| crystal | system | functional | remark | harmonic frequency [cm⁻¹] | ν̃_harm with H replaced by ²H [cm⁻¹] |
|---|---|---|---|---|---|
| α-cristobalite SiO2(101) with 4.9 single silanols per nm² | band of the O-H stretch of hydrogen-bonded OH bonded to Si (one mode per cell) at the reacting site after the step O-Hf(OMe)3* → O-HfH(OMe)2* + H2C=O (earlier: Hf(OMe)4 monomer binds at O-H and loses OMe as MeOH), 1.6 nm² cell | r2SCAN+rVV10 | such values missed their lab check in r2SCAN+rVV10; the product may have lower forms | 3264 | 2387 |